1. anatase (titanium dioxide), substitutional Cu impurity at the Ti site (CuTi), charge -2, spin 1/2, about C2v symmetry, nucleus: Ti with 6 O at 1.86 to 2.01 Å, 3.71 Å from the atom with the most spin, mean of 2 alike: hybrid DFT (HSE06) (remark: not checked against measurements) ⁴⁷Ti quadrupolar coupling constant -13.9 MHz, asymmetry parameter of the electric-field-gradient (EFG) tensor 0.56
2. gallium nitride (GaN), Ti interstitial (Ti_{i}), charge +1, spin 3/2, about C3v symmetry, nucleus: Ti with 6 N at 2.18 to 2.38 Å and 6 Ga at 2.34 to 2.56 Å, part of the defect and with the most spin: hybrid DFT (HSE06) (remark: not checked against measurements; the ground state is unsure) ⁴⁷Ti quadrupolar coupling constant 2.82 MHz, asymmetry parameter of the electric-field-gradient (EFG) tensor 0.00
3. antiferrodistortive STO, substitutional Cu impurity at the Ti site (CuTi), charge -1, spin 1, about C1 symmetry, nucleus: Ti with 6 O at 1.91 to 2.01 Å, 3.9 Å from the atom with the most spin, mean of 3 alike: DD-PBE0 on HSE06 geometries (remark: not checked against measurements; some of the distortion may be the host's own) ⁴⁷Ti quadrupolar coupling constant -4.67 MHz
4. C in Fd-3m, Ti on C's site, charge -1, spin 1/2, about D2d symmetry, nucleus: Ti with 12 C at 1.85 to 2.58 Å, part of the defect and with the most spin: PBEsol on HSE06 geometries (remark: not checked against measurements) ⁴⁷Ti quadrupolar coupling constant 21.3 MHz